RPBE gives Pd-doped Σ3 (112)[1-10] symmetric tilt grain boundary in bcc Mo (1 solute atom per 0.73 nm²) (remark: the same calculation in r2SCAN missed its lab check) a solute segregation energy to the lowest-energy site from a substitutional site in bulk Mo (negative if bound) of -0.48 eV.